{"compound": "LuMnO3", "space_group": "P63cm", "method": "r2SCAN+U", "effective valence band density of states (300 K) [per cm³]": 3.1e+20, "energy separation to the next valence band of the same spin [eV]": 0.00, "absolute energy difference between the majority- and minority-spin VBMs [eV]": 0.47}